First-principles data

Formula, Case, Theory, Remark, ΔE relative to the polar Pca2_1 phase [meV per formula unit]
antipolar o-ZrO2 (Pbca) with 9.38% Mg cation substitution compensated by 4.69% vacancies on the O sublattice, "zero external stress, random alloy modelled by one Zr29Mg3O61 SQS", LDA, not checked against measurements; a more distorted form of the stress-free polar phase is lower, -18.7
"antipolar orthorhombic (Pbca) HfO2 with Al on 12.5% of the cation sites and compensating vacancies on 3.12% of the O sites, with the dopants clustered on neighbouring sites", fully relaxed Hf28Al4O62 supercell, HSE06 on r2SCAN+rVV10 geometries, not checked against measurements, 1.0
HfO2 in the tetragonal P42/nmc phase with 3.12% yttrium and 3.12% niobium substitution on the cation sublattice, "zero external stress, random alloy modelled by one Hf30YNbO64 SQS", LDA, the same calculation in r2SCAN+rVV10 missed its lab check, 57.6
dual cation-doped m-Hf0.5Zr0.5O2 (P21/c) with Gd on 6.25% and Ga on 6.25% of cation sites and charge-compensating vacancies on 3.12% of O sites, "zero external stress, random alloy modelled by one Hf14Zr14Gd2Ga2O62 SQS", GGA-PBEsol, not checked against measurements, -35.9